adsorbed SiH3 on Mo(110) with preadsorbed O at 10.7 atoms/nm², periodic surface cell of 1.12 square nanometres; optB88-vdW//rev-vdW-DF2 (remark: the same calculation in rev-vdW-DF2 missed its lab check on clean surfaces; the layer rearranges into a higher form than its reference, and a lower one may exist; an adsorbed state may be short-lived; the layer has a lower arrangement that the search missed); formation energy w.r.t. SiH4(g) + H2(g): -0.99 eV; shift in adsorption energy vs. the clean surface (positive if weaker): 0.96 eV
ZrO2:Co (Pca2₁, 3.12% cation-site substitution, 1.56% of O sites vacant for charge balance), zero stress, single Zr31CoO63 SQS, lowest-energy unconstrained switching path found, 32 f.u. reversed; HSE06 on r2SCAN+rVV10 geometries (remark: not checked against measurements); ΔEsw (switching barrier): 28.6 meV per formula unit
bare (0001) surface of β-Si3N4, band of the antisymmetric Si-N stretch of N bonded to Hf and two Si (3 modes per cell) at the reacting site after the step HfCl4 → HfCl3* + Cl*, slab model with a cell area of 1.5 nm²; rev-vdW-DF2 (remark: not checked against measurements; the product may have lower forms); out-of-plane IR intensity per cell: 48 km/mol
first transition state in the aqueous cleavage of the Si-O bond of Si(OH)-O at a corner of the prism Si6O9, on the edge between its two triangles, whose other corners bear H (a cluster model of SiO2) by HF2⁻, 3 further explicit waters, etchant at 1 mol/L, associative path; at this point: Si-F forms; B3LYP-D4/C-PCM; distance between the central Si and the leaving O: 1.646 Å; imaginary-mode frequency νi (magnitude): 152 cm-1; forming Si–F bond distance: 2.174 Å; angle θ between the incipient bond and the bond to the leaving group (LG): 83 degrees
substitutional F on the O site in amorphous In-Ga-O (In:Ga = 1:2), at the oxygen site bound to gallium at 1.84 and 1.88 Å and to indium at 2.17 Å before defect formation; HSE06 (relaxed in HSE06) (remark: a learned potential made the glass; not checked against measurements; one site in one model); reaction energy for filling the oxygen vacancy with ½F2 (charge state 0 → +1, Fermi level at the CBM, negative if favorable): -4.47 eV; reaction energy for filling the oxygen vacancy with ½F2 (charge state +2 → +1, Fermi level at the CBM, negative if favorable): -3.16 eV
amorphous ZrSiO4, reaction Zr-O + H2O → Zr-OH + H-O of one molecule with one Zr-O bond, at one 2.02 Å bond picked for a low product, with the attacked Zr bonded to 6 O, and the leaving O to 3 Zr at angles of 92° and 159° to the bond; r2SCAN+rVV10 (remark: this method missed its lab check on reaction energies; a learned potential made the glass; other bonds change too; the search is unsure in glasses with a metal; the attacked bond doesn't fully break); energy of the product minus that of the free molecule plus the empty glass: -1.56 eV
hexagonal silicon carbide (P63mc, hexagonal), 4H, relaxed (pure) shear in the (10-11)[-12-10] system; r2SCAN; shear-induced dilatation at 1.4% shear strain: 0.0 %; shear-induced dilatation at 3.5% shear strain: 0.0 %; shear-induced dilatation at 7% shear strain: 0.0 %; shear-induced dilatation at 10.5% shear strain: 0.0 %; shear-induced dilatation at 14% shear strain: 0.0 %; shear-induced dilatation at 17.5% shear strain: -0.1 %
H2O on clean monoclinic ZrO2(-111), associative (non-dissociative) adsorption at 0.75 nm⁻²; r2SCAN+rVV10 (remark: at best metastable, as a reacted form is lower in r2SCAN+rVV10); adsorbate binding energy Eb (more negative = stronger binding): -1.34 eV
pair of neutral Na and Cd atoms in vacuum, state: lowest found, energy reference: free atoms; scalar-relativistic LDA (remark: not checked against measurements); V(r = 3 Å): -0.251 eV
wurtzite Al0.67Sc0.33N with C on 4.17% of the anion sites and O on 4.17% of the anion sites, stress-free, one quasi-random Al32Sc16C2N44O2 cell, single domain; r2SCAN (remark: the same calculation in r2SCAN+rVV10 missed its lab check); piezoelectric charge constant d33: 20.3 pm/V; piezoelectric charge constant d31: -7.2 pm/V; piezoelectric charge constant d15: -2.2 pm/V; film piezoelectric modulus d33,f under substrate clamping, along c: 11.75 pm/V
Ru(0001)-(2×2) with 0.25 ML of O in hcp sites, Hf atom (in C6H18HfN3; bonded to 3 N, and to O and 2 Ru of the surface) of the adsorbed product of the step Hf(NMe2)4 → Hf(NMe2)3* + NMe2*, coverage = 0.99/nm2; r2SCAN on r2SCAN+rVV10 geometries (remark: the product may have lower forms); Hf Bader charge (ground state): 2.26 e; QTAIM charge of Hf in the presence of the core hole, including the hole's charge: 2.12 e; Bader electrons gained by the adsorbate upon core-hole creation (overestimates the charge transfer): 0.91
gas-phase reaction Hf(CH2tBu)Cl3 → HfCl3 + CH2tBu; a collision-limit estimate on CCSD(T)//PBE0-D3(BJ) (remark: not checked against measurements); maximum possible log10 k∞ at 200 °C, k∞ in s⁻¹: -14.6; maximum possible log10 k∞ at 300 °C, k∞ in s⁻¹: -8.6; maximum possible log10 k∞ at 400 °C, k∞ in s⁻¹: -4.4
cyclo[CH(SiI3)CHCHCHCH] on Ru/Si-terminated CsCl-type RuSi(110); rev-vdW-DF2; ZPE change on adsorption: 0.02 eV; total net Bader charge summed over the adsorbate atoms: -0.27 e; change in work function due to adsorption of one adsorbate per 0.97 nm²: -0.42 eV; harmonic ν_max of the adsorbate: 3103 cm-1
a-HfO2 with an OH site density of 6.7 sites/nm², reaction O-[C3H7Cl2Si]* + Hf(NMe2)4 → O-Hf(NMe2)3* + [C3H7Cl2Si]NMe2* (Hf(NMe2)4 = tetrakis(dimethylamido)hafnium) at a full inhibitor layer of trichloro(propyl)silane (bound by Si(nPr)Cl3 + H* → SiC3H7Cl2* + HCl; 2.5 per nm²), less one molecule per cell,, 1.19 nm² periodic slab model; r2SCAN+rVV10 (remark: not checked against measurements; a higher saddle may lie on the way; an unconfirmed saddle; one patch of a glass that a learned potential made); energy of the transition state with respect to the separated reactants: -0.30 eV; energy barrier with respect to the adsorbed state: 0.65 eV
an isolated pair of neutral H and Lu atoms, lowest electronic state found, relative to the separate atoms; scalar-relativistic ωB97M-V (remark: not checked against measurements); V(r = 0.7 Å): 40.78 eV; V(r = 0.8 Å): 24.53 eV; V(r = 0.9 Å): 14.88 eV; V(r = 1 Å): 8.802 eV; V(r = 1.1 Å): 4.769 eV; V(r = 1.2 Å): 2.003 eV
parallel-plate capacitor of wurtzite-type AlN(0001) with both Ag(110) plates grounded, ferroelectric: 8 cation layers, single domain, electrodes: FCC Ag strained to the ferroelectric, interfaces: abrupt; TASK on r2SCAN+rVV10 geometries (remark: the same calculation in HSE06 missed its lab check; the electrode is strained by up to 7.0%; an electrode reconstructed); electron SBH at the interface on the tail side of the polarization vector: 4.91 eV; Schottky barrier for electrons ΦBn (P toward the contact): 3.31 eV; hole barrier Φh at the interface with negative bound polarization charge: 1.06 eV; Schottky barrier for holes ΦBp (P toward the contact): 2.66 eV
the gas-phase dissociative electron attachment e⁻ + CH2tBu → CH3C(CH)(CH3)2⁻ + H, parent molecule: neopentyl radical; ωB97M-V//ωB97X-D3(BJ) (remark: not checked against measurements); thermochemical reaction threshold ΔE(0 K): 3.94 eV
pair of neutral Na and Mg atoms in vacuum, lowest-energy state found, zero impact parameter, as a function of c.m. collision energy; scalar-relativistic ωB97M-V (remark: not checked against measurements); minimum internuclear distance at a collision energy of 1000 eV: 0.3365 Å; minimum internuclear distance at a collision energy of 3000 eV: 0.2038 Å
gas-phase reaction PCl5 → PCl4 + Cl; a collision-limit estimate on ωB97M-V//PBE0-D3(BJ) (remark: not checked against measurements); maximum possible log10 k∞ at 200 °C, k∞ in s⁻¹: -7.4; maximum possible log10 k∞ at 300 °C, k∞ in s⁻¹: -2.9; maximum possible log10 k∞ at 400 °C, k∞ in s⁻¹: 0.2
diamond (carbon), Mg_i, +2 charge state, 1 × 10²⁰ defects per cm³, excluding phonon scattering by free carriers; r2SCAN + T-matrix and Boltzmann transport (remark: this method missed its lab check on dopants that give free carriers); κL (300 K, massless defect, IFC perturbation only): 662 W m⁻¹ K⁻¹
tetragonal P42/nmc HfO2 with Zr substituting 75% of the cations, σ = 0, single SQS configuration, Zr24Hf8O64; PBEsol; shortest lattice parameter of the pseudocubic cell: 5.063 Å; bpc (apc ≤ bpc ≤ cpc): 5.063 Å; longest pseudocubic lattice constant: 5.176 Å
alpha-quartz silica, C_Si–H_i complex, charge state +1, C1 symmetry; PBEsol at r2SCAN's lattice; H-O bond distance at the defect site: 0.984 Å; H...O separation between the hydrogen of the defect and the closest acceptor it points towards: 2.075 Å; average distance between the defect C atom and 3 neighboring O atoms: 1.285 Å
gaseous Mg(NH2)2, name: diamidomagnesium; ωB97X-D3(BJ); Mg–N distance (center to ligand): 1.891 Å; angle between two Mg–N bonds: 180 degrees
amorphous InGaZnO4 cooled from the melt at 270 K/ps, O atom (bonded to 2 In and 2 Zn; 3.63 Å from the defect) at an O vacancy (charge +2; the missing O was bonded to 1 In and 3 Zn; nearest metals Zn at 1.9 Å, Zn at 2.1 Å, In at 2.6 Å, Zn at 2.9 Å and Ga at 3.3 Å); r2SCAN (remark: not checked against measurements; a learned potential made the glass; includes a lasting rearrangement of the glass; without the cell's charged background, about 0.2 eV higher per unit of positive charge; with the core hole its sign may differ); O 1s XPS binding energy shift (initial-state approximation) referenced to the mean of all O sites in the defect-free film: -0.80 eV; initial-state ΔBE(O 1s) vs. the same atom without the defect: -0.27 eV